Computed values

According to GGA-PBEsol, B<sub>4</sub>CO<sub>4</sub> (#82) has an elastic tensor component C<sub>13</sub> of 140.7 GPa, an elastic tensor component C<sub>33</sub> of 460.8 GPa, an elastic tensor component C<sub>44</sub> of 279.2 GPa, a ν<sub>H</sub> of 0.166, a polycrystalline longitudinal sound velocity of 12.95 km/s and a v<sub>t</sub> (polycrystal) of 8.195 km/s.